Computed values

According to DFT-r2SCAN, Ga on Zn's site next to S on O's site in wurtzite ZnO (P63mc) has a relative energy of the most stable configuration found at 3.23 Å separation (q = +1, closest pair set to zero) of -0.11 eV, a relative energy of the most stable configuration found at 3.79 Å separation (q = +1, closest pair set to zero) of -0.19 eV and a relative energy of the most stable configuration found at 4.57 Å separation (q = +1, closest pair set to zero) of -0.21 eV.